Computed values

Compound, Case, Functional, Result
"Ru(0001), with a quarter layer of O in hcp hollows (2×2)", "recoil ejection of O from the surface, 7.612 eV recoil of the topmost O atom (3 O-Ru bonds to the surface) at 25° to the outward normal, random open azimuth, 1.01 nm² supercell, 0 K, one trajectory", r2SCAN molecular dynamics, kinetic energy of the O along the normal (at 6.8 fs) 4.74 eV; kinetic energy of the O along the normal (at 13.69 fs) 2.71 eV; kinetic energy of the O along the normal (at 25.16 fs) 1.29 eV; kinetic energy of the O along the normal (at 38.81 fs) 0.69 eV; kinetic energy of the O along the normal (at 59.79 fs) 0.41 eV
"(100) surface of TiN, initially bare, with 16.8 oxygen atoms added per square nanometer", "recoil ejection of O from the surface, 0.71 nm² slab at 0 K, O launched at 10.56 eV along the outward normal from 3.24 Å below the top atom, 2 bonds to substrate Ti, single run", r2SCAN molecular dynamics, kinetic energy of the O along the normal (at 59.4 fs) 1.04 eV; kinetic energy of the O along the normal (at 74.39 fs) 0.99 eV; kinetic energy of the O along the normal (at 89.49 fs) 0.98 eV
"initially bare Al(100), then modified (added O: 6.3 per nm²)", "recoil ejection of O from the surface, kick along the outward normal to the O atom, which has 3 O-Al bonds to the surface and is outermost, 1.27 nm² cell at 0 K, one trajectory after a recoil of 11.14 eV", r2SCAN molecular dynamics, kinetic energy of the O along the normal (at 53.33 fs) 1.46 eV; kinetic energy of the O along the normal (at 66.39 fs) 1.29 eV